PtZrS₄, 2D sheet / HSE06@PBE / theoretical band gap 1.95 eV